We ran r²SCAN shifted to the HSE06 gap on Na2NbO2(AsO4) in C2/c and found that its refractive index at 589 nm (along b) is 1.79, its refractive index at 589 nm (along a) is 1.83 and its refractive index at 589 nm (perpendicular to the ab plane) is 1.88.

We ran r²SCAN shifted to the HSE06 gap on SmDy2ErN4 in P2/m and found that its refractive index at 589 nm (at 31° from c) is 2.87, its refractive index at 589 nm (at 11° from a) is 2.86 and its refractive index at 589 nm (along b) is 2.87.

When C13H14Br2 in P-1 is calculated with r²SCAN+rVV10 shifted to the HSE06 gap, the refractive index at 589 nm (at 38° from c) is 1.67, the refractive index at 589 nm (at 29° from a) is 1.73 and the refractive index at 589 nm (at 18° from b) is 1.76.

When the silver zirconium bromide Ag3ZrBr7 in Cm is calculated with r²SCAN+rVV10 shifted to the HSE06 gap, the refractive index at 589 nm (at 13° from c) is 2.16, the refractive index at 589 nm (along b) is 2.19 and the refractive index at 589 nm (at 25° from a) is 2.23.

When K2CdGeSe4 in I-4 is calculated with r²SCAN+rVV10 shifted to the HSE06 gap, the refractive index at 589 nm (across c) is 2.50 and the refractive index at 589 nm (along c) is 2.33.

When RbNiFeF6 in P312 is calculated with r²SCAN+U shifted to the HSE06 gap, the refractive index at 589 nm (across c) is 1.47 and the refractive index at 589 nm (along c) is 1.45.

When the cesium aluminum hydride Cs3Al2H9 in P63/mmc is calculated with r²SCAN shifted to the HSE06 gap, the refractive index at 589 nm (across c) is 1.75 and the refractive index at 589 nm (along c) is 1.78.

When the barium aluminum phosphide Ba3Al2P4 in C2/c is calculated with r²SCAN+rVV10 shifted to the HSE06 gap, the refractive index at 589 nm (at 22° from c) is 3.23, the refractive index at 589 nm (along b) is 3.40 and the refractive index at 589 nm (at 17° from a) is 3.49.

When the lead selenide PbSe2 in Pnnm is calculated with r²SCAN shifted to the HSE06 gap with spin–orbit coupling, the refractive index at 589 nm (along a) is 3.54, the refractive index at 589 nm (along b) is 2.31 and the refractive index at 589 nm (along c) is 3.43.

We ran r²SCAN shifted to the HSE06 gap on the yttrium copper telluride YCu3Te3 in Pnnm and found that its refractive index at 589 nm (along a) is 4.00, its refractive index at 589 nm (along b) is 4.04 and its refractive index at 589 nm (along c) is 3.92.

When C15H10BrNO2 in Cc is calculated with r²SCAN+rVV10 shifted to the HSE06 gap, the refractive index at 589 nm (along b) is 1.67, the refractive index at 589 nm (nearly perpendicular to the ab plane) is 1.85 and the refractive index at 589 nm (at 4° from a) is 2.15.

We ran r²SCAN shifted to the HSE06 gap with spin–orbit coupling on CsPbI2Br in I4/mcm and found that its refractive index at 589 nm (across c) is 2.78 and its refractive index at 589 nm (along c) is 2.48.

We ran r²SCAN shifted to the HSE06 gap on Hf2CoRhBi2 in Pm and found that its refractive index at 589 nm (at 18° from a) is 5.34, its refractive index at 589 nm (along b) is 5.35 and its refractive index at 589 nm (at 28° from c) is 5.41.

When C5H9DyN2O8 in C2221 is calculated with r²SCAN+rVV10 shifted to the HSE06 gap, the refractive index at 589 nm (along a) is 1.61, the refractive index at 589 nm (along b) is 1.63 and the refractive index at 589 nm (along c) is 1.57.

When C32H26O2 in P-1 is calculated with r²SCAN+rVV10 shifted to the HSE06 gap, the refractive index at 589 nm (at 42° from c) is 1.70, the refractive index at 589 nm (at 42° from b) is 2.11 and the refractive index at 589 nm (at 39° from a) is 3.51.

We ran r²SCAN+rVV10 shifted to the HSE06 gap on the thallium palladium chloride Tl2PdCl4 in P4/mmm and found that its refractive index at 589 nm (across c) is 2.12 and its refractive index at 589 nm (along c) is 1.96.